NaIn2PaSe4 (P2/m) was studied in r2SCAN+rVV10 shifted to the HSE06 gap, where its refractive index at long wavelengths equals 2.98, its electronic permittivity equals 8.89, its refractive index at 589 nm equals 3.56, its birefringence at long wavelengths equals 0.565, its birefringence at 589 nm equals 0.909 and its onset of direct absorption at 1 per μm equals 1.55 eV.
Within r2SCAN+U+rVV10 shifted to the HSE06 gap, Na2Mn3Br8 (R-3m) is found to have a refractive index at long wavelengths of 1.84, an electronic permittivity of 3.38, a refractive index at 589 nm of 1.88, a birefringence at long wavelengths of 0.013, a birefringence at 589 nm of 0.014 and a Abbe number of 31.
Within r2SCAN+U shifted to the HSE06 gap, Fe4O5 (Cmcm, orthorhombic) is found to have a refractive index at long wavelengths of 2.53, an electronic permittivity of 6.38, a refractive index at 589 nm of 2.32, a birefringence at long wavelengths of 0.138, a birefringence at 589 nm of 0.633 and an onset of direct absorption at 1 per μm of 1.45 eV.
NaLiPb2Br6 (R3) was studied in r2SCAN+rVV10 shifted to the HSE06 gap, where its refractive index at long wavelengths equals 2.06, its electronic permittivity equals 4.25, its refractive index at 589 nm equals 2.15, its birefringence at long wavelengths equals 0.035, its birefringence at 589 nm equals 0.041 and its Abbe number equals 16.